First-principles data

Crystal & Space group & Functional & Result \\
\hline
cesium gold lead germanide (Cs$_{3}$AuPbGe$_{3}$) & Pmn2$_{1}$ & r2SCAN+rVV10 & volume 37.3 Å³ per atom \\
Ba-Mg-Zn compound BaMgZn & Pnma & PBE & formation energy -0.15 eV per atom \\